Compound	Symmetry	Theory	Calculated direct band gap [eV]
TlNa$_3$I$_4$	Cmmm, orthorhombic	hybrid DFT (HSE06)	4.04